With r2SCAN, we obtain for Ca2GeSe4 in Ama2 an E_form of -1.4 eV per atom.

With r2SCAN, we obtain for cubic CdO2 in Pa-3 (-2.4% biaxial strain in the (110) plane) a static relative permittivity of 9.

Calculations on Ca2InCuP2 in P-6m2 with r2SCAN+SOC yield an E_form of -0.6 eV per atom.

Calculations on Ca2Rh2Hg in Immm with PET-OMAD-S (machine-learned potential) yield an E_form of -0.4 eV per atom.

With HSE06, we obtain for RbKIn2PbSn in Imm2 (remark: doubtful) a DOS near E_F (about ±0.4 eV) of 0.207 states/eV per atom.

Calculations on NaCa2PO in P4/mmm with LDA yield an elastic stiffness coefficient c33 of 162.4 GPa, an elastic stiffness coefficient c44 of 44.08 GPa, a ν (Hill average) of 0.194, a polycrystalline longitudinal sound velocity of 7.241 km s⁻¹, a polycrystalline shear wave velocity of 4.464 km s⁻¹ and an elastic-constant Debye temperature T_D of 561.0 K.

Calculations on Ga2B4As3Sb3 in P3m1 (+2% (0001) biaxial strain) with PBEsol (remark: without LO-TO splitting) yield a highest-frequency Γ mode without LO–TO splitting of 638 cm⁻¹.

Calculations on ordered Cd0.75Mg0.25Se0.25Te0.75 in R3m with r2SCAN (remark: without LO-TO splitting) yield a highest-frequency Γ mode without LO–TO splitting of 295 cm⁻¹.

Calculations on Si3C in P3m1 (at 5 GPa) with HSE06 yield a DOS near E_F (about ±0.2 eV) of 0.169 states/eV per atom and a mean Fermi velocity ⟨v_F⟩ of 5.211 10⁵ m/s.

With HSE06, we obtain for LiCd2GaS4 in I-42m (+3% biaxial strain in the (001) plane) a softest optical mode frequency at q = 0 (negative if unstable) of 68.27 cm⁻¹.

With rVV10, we obtain for Pb2In2STe4 in P-3m1 a DOS near E_F (about ±0.2 eV) of 0.128 states/eV per atom, a G_VRH of 5.51 GPa, an isotropic Young's modulus in the Voigt–Reuss–Hill (VRH) scheme of 15.71 GPa, an elastic stiffness coefficient c11 of 56.68 GPa, an elastic stiffness coefficient c12 of 35.37 GPa and an elastic stiffness coefficient c13 of 24.93 GPa.

Calculations on HfZr2PtS8 in C2/m with PBEsol yield an E_form of -1.2 eV per atom.